Q: What does PBEsol+D3(BJ) give for the neutral Ga vacancy (next to 1 As and 3 P) in Ga3P2As in Imm2 (supercell size: 30 atoms, reference: pure elements) (remark: doubtful: it includes the strain energy of another functional's geometry)?
A: The E_form is 4.12 eV.